DFT results

Hg₂Pb₂Te₃Se (Fmm2) / r²SCAN (remark: doubtful: the gap is so narrow that the bands may be inverted) / CBM effective mass 0.22 mₑ
PbCd₅Se₆ (R3) / optPBE-vdW / CBM effective mass 0.19 mₑ